First-principles data

r²SCAN predicts that tetragonal Na3Hg2In3Te8 in P-4, no. 81 has a hole mass (harmonic mean over directions) of 0.352 m_e.